Calculated properties

Formula; Space group; Theory; Result
hexagonal Na3Nb3O6(BO3)2; No. 189; r²SCAN with independent particles and HSE06's gap, at long wavelengths; "static birefringence Δn (IPA) 0.069; independent-particle refractive index in the long-wavelength limit 1.98"
tetragonal K5LiO2S; No. 123; r²SCAN+rVV10; net magnetic moment μ 0.00 μ_B/atom